compound  system  method  ¹⁴N nuclear quadrupole coupling constant [MHz]  net unpaired spin inside the atomic Voronoi polyhedron [electrons]
beta-Si<sub>3</sub>N<sub>4</sub>  Pt replacing Si, charge -1, spin 1/2, about C1 symmetry, nucleus: N with 2 Si at 1.66 Å and 1 Pt at 2.12 Å, 2.12 Å from the atom with the most spin  r2SCAN on HSE06 geometries  -2.25  0.210